{"formula": "phenacite-type Ge3N4", "case": "-1.2% equibiaxial strain in (0001)", "xc": "PBE", "calculated band gap [eV]": 2.4}
{"formula": "Ga4AlP2As3", "sg": "R3m", "case": "+1% equibiaxial strain in (0001)", "xc": "HSE06", "calculated band gap [eV]": 1.8}